First-principles data

Calculations on Al$_{3}$As$_{2}$Bi$_{2}$Ga (space group P3m1) with LAK yield a density of states within about 0.2 eV of the Fermi level of 0.035 states/eV per atom.
Calculations on AsBiCd (space group P3m1) with r2SCAN+SOC yield a density of states within about 0.4 eV of the Fermi level of 0.421 states/eV per atom.
Calculations on WN (space group P63/mmc) with HISS yield a density of states within about 0.2 eV of the Fermi level of 0.305 states/eV per atom and a mean Fermi velocity of 10.26 10⁵ m/s.
With PET-OMat-S (machine-learned potential), we obtain for Al$_{4}$Co$_{6}$CuRu (space group I4mm) an elastic Debye temperature of 453.4 K.
With GGA-PBEsol, we obtain for C$_{2}$Ge$_{3}$Ta$_{2}$Zr$_{3}$ (space group Fmmm) a volume of 16.3 Å³/atom.
With GGA-PBEsol, we obtain for LiTa$_{2}$ (space group P2$_{1}$/m) (under 5 GPa) (remark: without LO-TO splitting) a top optical phonon of 444 cm-1.
With WC, we obtain for vanadium monoxide (VO) (space group P4/nmm) a calculated band gap of 0.00 eV.
With evGW@r2SCAN, we obtain for ordered Sc$_{0.5}$Al$_{0.5}$N (space group P$\bar{3}$m1) a calculated smallest direct gap of 2.729 eV.